Computed values

Q: What does DFT-LDA give for BiAuSrSe3 (P21/m, monoclinic) (remark: doubtful: it includes the strain energy of another functional's geometry)?
A: The enthalpy of formation is -0.82 eV per atom.

Q: What does HSE06+D3(BJ) give for a nanosheet of SnSb3Te6 (Cm, monoclinic) (1 layer) (remark: doubtful: it includes the strain energy of another functional's geometry)?
A: The enthalpy of formation is -0.01 eV per atom.

Task: estimate the MS-B86bl result for ZnLaCd4 (Pmma, orthorhombic) (remark: doubtful: it includes the strain energy of another functional's geometry).
Answer: enthalpy of formation -0.26 eV per atom

Q: What does SevenNet-0 (machine-learned potential) give for VZrHf5N7 (R3m, rhombohedral) (remark: not the ground state)?
A: The enthalpy of formation is -1.63 eV per atom.

Q: What does MS-B86bl give for TiCoAs (Pnma) (remark: doubtful: it includes the strain energy of another functional's geometry)?
A: The enthalpy of formation is -0.84 eV per atom.

Q: What does r²SCAN+D3(BJ) give for LaIr2GaGe (P4/nmm) (remark: doubtful: it includes the strain energy of another functional's geometry)?
A: The enthalpy of formation is -0.87 eV per atom.

Q: What does PET-OMAD-S (machine-learned potential) give for Pd15Nb2HfSi3 (Cmmm, orthorhombic)?
A: The enthalpy of formation is -0.66 eV per atom.

Q: What does vdW-DF3-opt2 give for Mo2TaS6 (Cm, monoclinic) (remark: doubtful: it includes the strain energy of another functional's geometry)?
A: The enthalpy of formation is -1.11 eV per atom.

Q: What does PET-OMat-S (machine-learned potential) give for Zn10TiZr7Hf2 (I4mm, tetragonal)?
A: The enthalpy of formation is -0.26 eV per atom.

Q: What does HSE06 hybrid DFT give for Pd2Co3Fe5 (P4/mmm, tetragonal) (remark: doubtful: it includes the strain energy of another functional's geometry)?
A: The enthalpy of formation is -0.34 eV per atom.

Task: estimate the vdW-DF-C09 result for GaRh5Y6 (Immm, orthorhombic) (remark: doubtful: it includes the strain energy of another functional's geometry).
Answer: enthalpy of formation -0.80 eV per atom

Q: What does SCAN+rVV10 give for Cs2SnCl4I2 (I4/mmm) (remark: doubtful: it includes the strain energy of another functional's geometry)?
A: The enthalpy of formation is -1.62 eV per atom.

Q: What does r²SCAN+rVV10 give for GaBiO3 (P21/c, monoclinic)?
A: The enthalpy of formation is -1.69 eV per atom.

Task: estimate the AM05 result for MoVSiGe3 (Cm, monoclinic) (remark: doubtful: it includes the strain energy of another functional's geometry).
Answer: enthalpy of formation -0.32 eV per atom

Q: What does DFT (PBEsol) give for SnAl2Co8Mn4Si (C2/m, monoclinic)?
A: The enthalpy of formation is -0.32 eV per atom.

Q: What does r2SCAN meta-GGA give for MoWZrN2 (Cc, monoclinic)?
A: The enthalpy of formation is -0.73 eV per atom.